Calculated properties

With RPBE ΔSCF on r2SCAN+rVV10 geometries, we obtain for a C atom (in C8H13Pt; bonded to 3 H and C) of the adsorbed product of the step Pt(MeCp)Me3 → Pt(MeCp)Me2* + Me* on Ru(0001)-(2×2) with 0.25 ML of O in hcp sites (coverage 0.99 × 10¹⁴ cm⁻²) (remark: its lab check passed, but had no case like this; the product may have lower forms; the hole is probably overscreened in this small cell; a charge-transfer final state, so the main line may lie higher) a core-level C 1s binding energy (from the Fermi level, calibrated to one measured line) of 285.80 eV.
Calculations on a C atom (in C4F5; bonded to 2 F and C, and to O of the surface) of reacted hexafluorobutadiene (split into C4F5 (on Hf and O) and F (on Hf)) on bare (-111) surface of monoclinic HfO₂ (coverage 0.76 × 10¹⁴ cm⁻²) with HSE06 ΔSCF on r2SCAN+rVV10 geometries (remark: its lab check passed, but had no case like this; other products may be lower) yield a core-level C 1s binding energy (from the vacuum level of the adsorbate-free surface, calibrated to one measured line) of 296.82 eV.
Calculations on a C atom (in C4H10Al; bonded to 2 H, C and Al; one of 2 alike) of reacted AlEt3 (split into C4H10Al (on Ge) and C2H5 (on Si)) on clean p(2×2)-reconstructed Si₀.₅Ge₀.₅(100) surface with asymmetric dimers (coverage 0.82 × 10¹⁴ cm⁻²) with HSE06 ΔSCF on r2SCAN+rVV10 geometries (remark: its lab check passed, but had no case like this; one random arrangement of the alloy; other products may be lower) yield a core-level C 1s binding energy (from the vacuum level of the adsorbate-free surface, calibrated to one measured line) of 288.54 eV.
With PBEsol ΔSCF on r2SCAN+rVV10 geometries, we obtain for a C atom (bonded to H and 2 C; one of 3 alike) of intact adsorbed pyridine on a-SiO₂ with F coverage of 4.1 nm⁻² (coverage 0.69 × 10¹⁴ cm⁻²) (remark: its lab check passed, but had no case like this; one small patch, and a learned potential made the glass; the surface is metastable, as it has a lower form) a core-level C 1s binding energy (from the vacuum level of the adsorbate-free surface, calibrated to one measured line) of 291.68 eV.
With PBEsol ΔSCF on r2SCAN+rVV10 geometries, we obtain for a C atom (bonded to H, O and C, and to Ti of the surface) of intact adsorbed benzaldehyde on bare TiN(100) (coverage 0.86 per nm²) (remark: its lab check passed, but had no case like this) a core-level C 1s binding energy (from the Fermi level, calibrated to one measured line) of 285.31 eV.
Calculations on a C atom (in C7H6O; bonded to H, O and C, and to N of the surface) of reacted benzaldehyde (inserted into a surface Si-N bond) on amorphous Si₃N₄ bearing 4.3 NH₂ groups and 4.3 NH groups per square nanometer (coverage 0.86 × 10¹⁴ cm⁻²) with r2SCAN ΔSCF on r2SCAN+rVV10 geometries (remark: its lab check passed, but had no case like this; one small patch, and a learned potential made the glass; the surface is metastable, as it has a lower form; other products may be lower) yield a core-level C 1s binding energy (from the vacuum level of the adsorbate-free surface, calibrated to one measured line) of 291.93 eV.
Calculations on a C atom (bonded to F and 2 C, and to Zn of the surface) of intact adsorbed hexafluorobutadiene on pristine am-InGaZnO₄ surface (coverage 0.86 × 10¹⁴ cm⁻²) with r2SCAN ΔSCF on r2SCAN+rVV10 geometries (remark: its lab check passed, but had no case like this; one small patch, and a learned potential made the glass; a bond of the surface opens) yield a core-level C 1s binding energy (from the vacuum level of the adsorbate-free surface, calibrated to one measured line) of 292.03 eV.
Calculations on a C atom (in C4H12NSi; bonded to 3 H and N; one of 2 alike) of reacted SiMe3(NMe2) (split into C4H12NSi (on Ir and O) and CH3 (on O)) on Ir(111) slab with a p(2×2) array of O adatoms in threefold fcc positions (¼ monolayer) (coverage 0.98 × 10¹⁴ cm⁻²) with r2SCAN ΔSCF on r2SCAN+rVV10 geometries (remark: its lab check passed, but had no case like this; other products may be lower) yield a core-level C 1s binding energy (from the Fermi level, calibrated to one measured line) of 285.21 eV.
With PBEsol ΔSCF on r2SCAN+rVV10 geometries, we obtain for a C atom (bonded to 3 H and N; one of 8 alike) of intact adsorbed Hf(NMe2)4 on bare Rh(111) (coverage 1.01 per nm²) (remark: its lab check passed, but had no case like this) a core-level C 1s binding energy (from the Fermi level, calibrated to one measured line) of 285.26 eV.
Calculations on a C atom (bonded to 3 H and O) of intact adsorbed SiMe3(OMe) on clean Si-Co-Si trilayer-terminated CoSi₂(111) (coverage 0.91 × 10¹⁴ cm⁻²) with r2SCAN ΔSCF on r2SCAN+rVV10 geometries (remark: its lab check passed, but had no case like this) yield a core-level C 1s binding energy (from the Fermi level, calibrated to one measured line) of 286.37 eV.
With r2SCAN ΔSCF on r2SCAN+rVV10 geometries, we obtain for a C atom (bonded to 2 H, C and Al; C-C 1.54 Å, C-Al 1.99 Å; one of 2 alike) of intact adsorbed AlEt3 on a-Al₂O₃ with OH coverage of 7.2 nm⁻² (coverage 0.90 × 10¹⁴ cm⁻²) (remark: its lab check passed, but had no case like this; one small patch, and a learned potential made the glass; the surface is metastable, as it has a lower form) a core-level C 1s binding energy (from the vacuum level of the adsorbate-free surface, calibrated to one measured line) of 287.84 eV.
Calculations on a C atom (bonded to 3 H and C; one of 3 alike) of gaseous (tert-butyl)phosphine (PH2(tBu)) (isolated molecule) with PBEsol ΔSCF on r2SCAN+rVV10 geometries yield a core-level C 1s binding energy (from the vacuum level, calibrated to one measured line) of 290.56 eV and a core-level C 1s binding-energy shift (relative to C bonded to 4 H in gaseous CH4) of -0.28 eV.
With HSE06 ΔSCF on r2SCAN+rVV10 geometries, we obtain for a C atom (bonded to 3 H and C; one of 6 alike) of gaseous bis(tert-butylimido)bis(dimethylamido)tungsten (W(NtBu)2(NMe2)2) (free molecule) (remark: its lab check passed, but lacked some of these elements) a core-level C 1s binding energy (from the vacuum level, calibrated to one measured line) of 289.88 eV and a core-level C 1s binding-energy shift (relative to C bonded to 4 H in gaseous CH4) of -0.96 eV.
Calculations on a C atom (in C2H3O2; bonded to 2 O and C) of reacted acetic acid (split into C2H3O2 (on Zr) and H (on O)) on bare (-111) surface of monoclinic ZrO₂ (coverage 0.75 × 10¹⁴ cm⁻²) with PBEsol ΔSCF on r2SCAN+rVV10 geometries (remark: its lab check passed, but had no case like this; other products may be lower; less sure, as electrons probably drifted into a level that the hole pulls down) yield a core-level C 1s binding energy (from the vacuum level of the adsorbate-free surface, calibrated to one measured line) of 293.74 eV.
With RPBE ΔSCF on r2SCAN+rVV10 geometries, we obtain for a C atom (bonded to 3 H and C; one of 2 alike) of intact adsorbed AlMe2(OiPr) on clean (110) surface of NiAl (coverage 1.08 × 10¹⁴ cm⁻²) (remark: its lab check passed, but had no case like this) a core-level C 1s binding energy (from the Fermi level, calibrated to one measured line) of 284.61 eV.
With RPBE ΔSCF on r2SCAN+rVV10 geometries, we obtain for a C atom (bonded to H, 2 C and La; C-C 1.41 Å, C-La 2.85 Å; one of 6 alike) of gaseous tris(isopropylcyclopentadienyl)lanthanum (La(iPrCp)3) (free molecule) (remark: its lab check passed, but lacked some of these elements) a core-level C 1s binding energy (from the vacuum level, calibrated to one measured line) of 289.09 eV and a core-level C 1s binding-energy shift (relative to C bonded to 4 H in gaseous CH4) of -1.75 eV.
With PBEsol ΔSCF on r2SCAN+rVV10 geometries, we obtain for a C atom (in C10H9ClHf; bonded to H, 2 C and Hf; one of 7 alike) of reacted HfCp2Cl2 (split into C10H9ClHf (on W), H (on W) and Cl (on W)) on bare W(110) (coverage 0.88 per nm²) (remark: its lab check passed, but had no case like this; other products may be lower; a charge-transfer final state, so the main line may lie higher) a core-level C 1s binding energy (from the Fermi level, calibrated to one measured line) of 285.06 eV.
Calculations on a C atom (in C6H6N; bonded to N and 2 C) of the adsorbed product of the step OH* + aniline → NHPh* + H2O on ZnO(0001) (wurtzite, hydroxylated, 5.6 bridging OH/nm²) (coverage 0.92 × 10¹⁴ cm⁻²) with HSE06 ΔSCF on r2SCAN+rVV10 geometries (remark: the slab has an unscreened polarization field; the slab's own field lowers the top's lines by roughly 0.2 eV against the substrate's; the product may have lower forms) yield a core-level C 1s binding energy (from the vacuum level of the adsorbate-free surface, calibrated to one measured line) of 288.95 eV.
Calculations on a C atom (in C8H24N4Ta; bonded to 3 H and N; one of 8 alike) of reacted Ta(NMe2)5 (split into C8H24N4Ta (on Mo and O) and C2H6N (on Mo)) on O(2×1)/Mo(110) with threefold-hollow adsorption at θ_O = 0.5 (coverage 0.89 × 10¹⁴ cm⁻²) with r2SCAN ΔSCF on r2SCAN+rVV10 geometries (remark: its lab check passed, but had no case like this; other products may be lower) yield a core-level C 1s binding energy (from the Fermi level, calibrated to one measured line) of 285.46 eV.
Calculations on a C atom (bonded to 3 H and Al) of gaseous dichloro(methyl)aluminium (AlMeCl2) (free molecule) with RPBE ΔSCF on r2SCAN+rVV10 geometries (remark: its lab check passed, but lacked some of these elements) yield a core-level C 1s binding energy (from the vacuum level, calibrated to one measured line) of 290.34 eV and a core-level C 1s binding-energy shift (relative to C bonded to 4 H in gaseous CH4) of -0.50 eV.
With r2SCAN ΔSCF on r2SCAN+rVV10 geometries, we obtain for a C atom (bonded to 2 H, O and C) of gaseous 2,2,2-trifluoroethanol (CF3CH2OH) (free molecule) a core-level C 1s binding energy (from the vacuum level, calibrated to one measured line) of 293.58 eV, a core-level C 1s binding-energy shift (relative to C bonded to 4 H in gaseous CH4) of 2.74 eV, an initial-state part of the C 1s shift (relative to C bonded to 4 H in gaseous CH4) of 2.97 eV and a final-state (screening) part of the C 1s shift (relative to C bonded to 4 H in gaseous CH4) of -0.23 eV.
Calculations on a C atom (bonded to 3 H and C; one of 2 alike) of gaseous ethane (C2H6) (free molecule) with RPBE ΔSCF on r2SCAN+rVV10 geometries yield a core-level C 1s binding energy (from the vacuum level, calibrated to one measured line) of 290.70 eV and a core-level C 1s binding-energy shift (relative to C bonded to 4 H in gaseous CH4) of -0.14 eV.
With PBEsol ΔSCF on r2SCAN+rVV10 geometries, we obtain for a C atom (in C4H11NSi; bonded to 3 H and C; C-C 1.52 Å) of reacted SiH3(NEt2) (split into C4H11NSi (on Al and Ru) and 2 × H (on Ru)) on bare RuAl(110) (coverage 1.00 per nm²) (remark: its lab check passed, but had no case like this; other products may be lower; the hole is probably overscreened in this small cell; a charge-transfer final state, so the main line may lie higher) a core-level C 1s binding energy (from the Fermi level, calibrated to one measured line) of 285.27 eV.
Calculations on a C atom (bonded to H and 2 O, and to Si of the surface) of intact adsorbed HCOOH on pristine C54 TiSi₂(001) (coverage 0.64 × 10¹⁴ cm⁻²) with r2SCAN ΔSCF on r2SCAN+rVV10 geometries (remark: its lab check passed, but had no case like this; the thin slab distorts; the surface is metastable, as it has a lower form) yield a core-level C 1s binding energy (from the Fermi level, calibrated to one measured line) of 287.17 eV.